DFT results

With LAK on r2SCAN geometries, we obtain for an O atom (bonded to 3 In and 1 Ga at 2.03 to 2.50 Å) in amorphous InGaZnO4 (a-InGaZnO4) (defect-free, quenched sample 4) (remark: such values missed their lab check; a learned potential made the glass) a quadrupole coupling C_Q of ¹⁷O of 4.74 MHz.